Calculated properties

alpha-quartz O₂Si, Irᵢ, net spin 1 μB at charge +2 and 2 μB at charge +1, in a metastable form at charge +1 by DFT-HSE06 => mass-weighted displacement ΔQ between the charge states (+2/+1) 6.55 amu^½ Å, largest displacement of an atom between the charge states (+2/+1) 0.51 Å
an adlayer of (CH3)3CN on Mo/Si-terminated tetragonal MoSi2(110), 1.25 nm² cell by rev-vdW-DF2 (remark: not checked against measurements) => mean formation energy per adsorbate (0.8 per nm², against CH4(g), NH3(g) and H2(g)) 1.22 eV, mean formation energy per adsorbate (1.6 per nm², against CH4(g), NH3(g) and H2(g)) 1.35 eV, mean formation energy per adsorbate (2.4 per nm², against CH4(g), NH3(g) and H2(g)) 1.46 eV, mean formation energy per adsorbate (3.2 per nm², against CH4(g), NH3(g) and H2(g)) 1.65 eV
CoSi₂ (Fm3̄m), Sᵢ by DFT-PBEsol (remark: not checked against measurements) => formation energy relative to that of S's most stable site (extreme Co-rich limit, where a native defect costs no energy) 2.69 eV, formation energy relative to that of S's most stable site (extreme Si-rich limit, where a native defect costs no energy) 2.98 eV, formation energy relative to that of S's most stable site (chemical potentials midway between their two extremes) 2.56 eV
monoclinic HfO₂ of space group P21/c doped with Y at a 12.5% cation-site fraction and F at a 6.25% anion-site fraction, stress-free, one quasi-random Hf28Y4O60F4 cell by r²SCAN+rVV10 (remark: not checked against measurements) => energy relative to the polar Pca21 phase -35.5 meV per formula unit